Computed values

Q: What does PBEsol+DMFT give for RhCo3Ni2Ga6 (I4/mmm, no. 139)?
A: The largest lasting moment of a d shell in the paramagnet is 0.340 μB, the largest instantaneous moment of a d shell is 1.407 μB and the mass enhancement of the quasiparticles is 1.469.

Q: What does PBEsol+DMFT give for FeNi2Ga (P4/mmm, no. 123)?
A: The largest lasting moment of a d shell in the paramagnet is 2.107 μB and the largest instantaneous moment of a d shell is 2.446 μB.

Task: estimate the PBEsol+DMFT result for TiRuAl2 (F-43m, no. 216) (biaxially strained by +0.75% in the (111) plane).
Answer: largest lasting moment of a d shell in the paramagnet 0.051 μB and largest instantaneous moment of a d shell 1.614 μB

Q: What does PBEsol+DMFT give for TiPt3Au2 (Cmmm, no. 65)?
A: The largest lasting moment of a d shell in the paramagnet is 0.091 μB, the largest instantaneous moment of a d shell is 1.559 μB and the mass enhancement of the quasiparticles is 1.054.

Q: What does PBEsol+DMFT give for Hf3TiBi2As2 (P-3m1, no. 164) (P-3m1 configuration, 0% heteroatomic pairs)?
A: The largest lasting moment of a d shell in the paramagnet is 0.115 μB, the largest instantaneous moment of a d shell is 1.658 μB and the mass enhancement of the quasiparticles is 1.077.

Q: What does PBEsol+DMFT give for MnFeGe (P63/mmc, no. 194) (at p = 3 GPa)?
A: The largest lasting moment of a d shell in the paramagnet is 2.559 μB and the largest instantaneous moment of a d shell is 2.954 μB.

Task: estimate the PBEsol+DMFT result for CaRhFeGe2 (I-4m2).
Answer: largest lasting moment of a d shell in the paramagnet 0.693 μB, largest instantaneous moment of a d shell 1.886 μB and mass enhancement of the quasiparticles 1.604

Q: What does PBEsol+DMFT give for Fe2CoB2 (Immm, no. 71)?
A: The largest lasting moment of a d shell in the paramagnet is 0.916 μB, the largest instantaneous moment of a d shell is 1.941 μB and the mass enhancement of the quasiparticles is 2.079.